{"formula": "Co2 Mn1 Mo1 O6", "sg": "R3", "xc": "r2SCAN+U", "E_form [eV per atom]": -1.68}